[HSE06] 4H-silicon carbide [P6_3mc, hexagonal], complex of a Si-on-C antisite defect and Ti on the Si site (SiC–TiSi), 4H polytype, charge +3, spin 1/2, on the quasi-cubic site of C and the quasi-cubic site of Si, about Cs symmetry (remark: the ground state is unsure): net spin on all the C atoms = 0.16 electrons, net spin on all the Si atoms = 0.25 electrons, net spin on all the Ti atoms = 0.59 electrons
[PBEsol on HSE06 geometries] diamond (carbon), substitutional Cr atom (CrC), charge -1, spin 1/2, about D2d symmetry: net spin on all the C atoms = 0.09 electrons, net spin on all the Cr atoms = 0.91 electrons